First-principles data

| Formula | Case | Method | Remark | Result |
|---|---|---|---|---|
| CuAu(101) on Nb2O5(110) (B-type pentoxide structure) | - | r2SCAN+rVV10 | - | metal–substrate distance 2.19 Å |
| α-Ta(100) contact to orthorhombic MgSiN$_2$(100) | - | r2SCAN+rVV10 with HSE06 band edges | this method failed a lab check: a barrier's change between two metals on one substrate | n-SBH 2.29 eV; p-SBH 3.30 eV |
| substitutional Si on the Ge site at the GaAs/Ge(110) interface | 1.46×10¹⁴ per cm² | HSE | - | interface segregation energy E$_{seg}$ with respect to bulk Ge -0.04 eV; change in ΔE$_v$ and ΔE$_c$ (GaAs − Ge) -0.02 eV |
| tungsten containing dissolved cadmium at 550 kelvin | - | r²SCAN | - | GB segregation free energy -1.394 eV; lowest site segregation energy ΔE$_{seg}$ -1.623 eV; solute misfit volume 2.620 Å3 |
| Ni$_3$Sn/ZrO$_2$ | - | r²SCAN | a learned potential made the glass; this method failed a lab check: effective work function on HfO₂ | effective work function (EWF) 4.283 eV |
| Cr(110) deposited on Nb-terminated NbB$_2$(0001) | - | r2SCAN+rVV10 | - | metal–substrate distance 2.37 Å |
| AlP$_{0.1875}$As$_{0.8125}$/Al$_{0.9375}$Ga$_{0.0625}$As$_{0.0625}$P$_{0.9375}$ heterojunction (substrate: GaAs(001)) | - | HSE06 with spin–orbit coupling | - | conduction-band offset (second layer minus the first layer) -0.299 eV; valence-band offset (first layer minus the second layer) 0.207 eV; computed energy gap of the first layer 1.959 eV; computed energy gap of the second layer 1.867 eV |
| Pd(111) deposited on ZnF$_2$(110) | - | r2SCAN+rVV10 | this method failed a lab check: a work of adhesion's change between two substrates | ideal work of separation (W$_{sep}$) 0.73 J m-2; metal–substrate work of adhesion W$_a$ (not exceeding 2σ_metal) 0.73 J m-2; contact angle θ 128 degrees |
| Yb on SiGe(001) | - | r2SCAN with HSE06 band edges | - | n-SBH 0.27 eV; p-SBH 0.77 eV |
| P-3m1 SrZn2As2(0001) on P21/c PrCuS2(001) | - | r2SCAN+rVV10 with HSE06 band edges | 4f levels left out | valence-band offset (film minus the substrate) 0.78 eV; conduction-band offset (film minus the substrate) -0.19 eV |
| P-62m Pd2Si(0001) on P63/mmc GaSe(0001) | - | r2SCAN+rVV10 with HSE06 band edges | this method failed a lab check: a barrier's change between two metals on one substrate | n-SBH 0.26 eV; p-SBH 1.54 eV |
| film of α-Al(110) on hexagonal Nb$_3$S$_4$(10-10) | - | r2SCAN+rVV10 | - | separation work 1.54 J m-2; shortest nearest-neighbor distance across the interface 2.35 Å; contact potential difference Φ(film) − Φ(substrate) 0.43 eV |
| P4/mmm TiAl(001) on I-42m Cu2HgSiTe4(001) | - | r2SCAN+rVV10 | this method failed a lab check: work of separation | separation work 2.92 J m-2 |
| film of NaCl-type HoAs(100) on β-PbF$_2$(110) | - | r2SCAN+rVV10 | this method failed a lab check: work of separation | separation work 1.16 J m-2 |
| tetragonal CoPt(100) contact to monoclinic Y$_2$Si$_2$O$_7$(110) | - | r2SCAN+rVV10 with HSE06 band edges | this method failed a lab check: a barrier's change between two metals on one substrate | n-SBH 2.17 eV; p-SBH 4.44 eV |
| largely disordered IrMg/Al$_2$O$_3$, with 7 O/nm² at the interface | - | r²SCAN | a learned potential made the glass | work function of the separated electrode 3.647 eV |
| film of orthorhombic AlInN$_2$(100) [wurtzite (11-20)] on monoclinic ZrSe$_3$(001) | - | r2SCAN+rVV10 | - | separation work 0.46 J m-2; shortest nearest-neighbor distance across the interface 2.94 Å; interface dipole 0.29 eV |
| monolayer ZrS2 on W(110) | - | r2SCAN+rVV10 with HSE06 band edges | the sheet didn't stay whole; this method failed a lab check: a barrier's change between two contacts, against spectra | n-SBH 0.571 eV; p-SBH 1.415 eV |
| film of α-W(110) on hexagonal In$_2$Se$_3$(10-10) | - | r2SCAN+rVV10 | this method failed a lab check: work of separation | separation work 2.31 J m-2 |
| cubic SrN$_2$O$_6$(100)/tetragonal SnO(001) junction | - | r2SCAN+rVV10 with HSE06 band edges | - | valence-band offset (film minus the substrate) -4.88 eV; conduction-band offset (film minus the substrate) 0.65 eV |
| film of hexagonal WB$_2$(0001) on orthorhombic Sr$_3$Sn$_2$O$_7$(001) | - | r2SCAN+rVV10 | - | shortest nearest-neighbor distance across the interface 2.09 Å; interface dipole 1.33 eV |
| film of hexagonal perovskite Ba$_5$Ta$_4$O$_{15}$(0001) on cubic Ar(111) | - | r2SCAN+rVV10 | - | separation work 0.16 J m-2; shortest nearest-neighbor distance across the interface 3.28 Å; interface dipole 0.12 eV |
| Sr$_{0.5}$Ca$_{0.5}$Hf$_{0.75}$Sn$_{0.25}$O$_3$/SrSnO$_3$ heterojunction (substrate: AgTa$_{0.5}$Nb$_{0.5}$O$_3$(001)) | - | a dielectric-dependent hybrid with spin–orbit coupling | - | valence-band offset (first layer minus the second layer) 0.351 eV; computed energy gap of the first layer 6.886 eV; computed energy gap of the second layer 4.667 eV |
| monolayer ZnPS$_3$ stacked on monolayer GaS | - | r2SCAN+rVV10 with HSE06 band edges | this method failed a lab check: barrier for holes | valence-band offset (bottom layer minus the top layer) -0.081 eV |
| film of trigonal PtSe$_2$(0001) on cubic AlSb(110) | - | r2SCAN+rVV10 | this method failed a lab check: work of separation | separation work 0.11 J m-2 |
| GaN channel with a Hf$_{0.5}$Pr$_{0.5}$O$_{1.27}$N$_{0.32}$ dielectric | - | dielectric-dependent PBE0 | a learned potential made the glass; 4f levels left out | computed gate dielectric bandgap 4.278 eV |
| Fd-3m LaMg2(100) on P212121 BaGeO3(001) | - | r2SCAN+rVV10 with HSE06 band edges | this method failed a lab check: a barrier's change between two metals on one substrate | n-SBH 0.26 eV; p-SBH 5.24 eV |
| ZrN(100) contact to 1L-h-BN | - | r2SCAN+rVV10 with HSE06 band edges | - | n-SBH 0.739 eV; p-SBH 4.882 eV |
| Re(0001) on TaN(110) (rock salt structure) | - | r2SCAN+rVV10 | - | metal–substrate distance 2.04 Å |
| P-6m2 NbN(10-10) on Fm-3m TaC(100) | - | r2SCAN+rVV10 | - | separation work 1.15 J m-2; shortest nearest-neighbor distance across the interface 2.18 Å; contact potential difference Φ(film) − Φ(substrate) 1.79 eV |
| VSb2 on AlN(0001) | - | r2SCAN with HSE06 band edges | this method failed its lab check | n-SBH 1.87 eV; p-SBH 3.74 eV |
| P4/mmm TiAl(101) on P21/m TiS3(001) | - | r2SCAN+rVV10 | this method failed a lab check: work of separation | separation work 2.24 J m-2 |